Simulation summary

1. As in place of one Si atom 4.5 Å below the Si-terminated hexagonal MoSi2(10-11) surface: rev-vdW-DF2 Δz of As from the topmost clean-surface atoms (positive outward) -4.51 Å, As displacement from the ideal lattice site 0.02 Å, nearest As–Mo separation 2.58 Å, nearest As–Si separation 2.64 Å, Bader charge on As -0.48 e, maximal displacement magnitude among host atoms 0.13 Å
2. arsenic replacing one host atom in the outermost plane of the tungsten (100) surface: rev-vdW-DF2 (remark: metastable, as the impurity lies lower away from the site) Δz of As from the topmost clean-surface atoms (positive outward) 0.03 Å, As displacement from the ideal lattice site 0.22 Å, nearest As–W separation 2.70 Å, Bader charge on As -0.58 e, maximal displacement magnitude among host atoms 0.30 Å